Calculated properties

When TiCuBiO₄ (space group #67) is calculated with r2SCAN+rVV10, the net magnetic moment is 0.00 μB per atom.
When TiRhS₃ (space group #143) is calculated with r2SCAN+rVV10 (remark: the magnetic order is undecided), the net magnetic moment is 0.02 μB per atom.
When ReNaSiO₆ (space group #13) is calculated with r2SCAN meta-GGA, the net magnetic moment is 0.00 μB per atom.
We ran r2SCAN+U+rVV10 on alpha-Rh₂O₃ and found that its net magnetic moment is 0.00 μB per atom.
When InMnYO₅ (space group #12) is calculated with r2SCAN+U (remark: the magnetic order is undecided), the net magnetic moment is 0.38 μB per atom.
When V₃Te₂Se (space group #59) is calculated with r2SCAN+rVV10, the net magnetic moment is 0.00 μB per atom.
We ran r2SCAN meta-GGA on Fe₄Ta (space group #139) and found that its net magnetic moment is 0.00 μB per atom.
We ran r2SCAN meta-GGA on AgCaSF (space group #129) and found that its net magnetic moment is 0.00 μB per atom.
We ran r2SCAN meta-GGA on MnTi₆Ge (space group #36) and found that its net magnetic moment is 0.00 μB per atom.
We ran r2SCAN+U on CrAlCuO₄ (space group #15) and found that its net magnetic moment is 0.29 μB per atom.
When TiRuO4 (space group P4/mmm) is calculated with r2SCAN meta-GGA, the net magnetic moment is 0.00 μB per atom.
We ran r2SCAN meta-GGA on La2CuMnAsO2Te (space group P4/nmm) and found that its net magnetic moment is 0.00 μB per atom.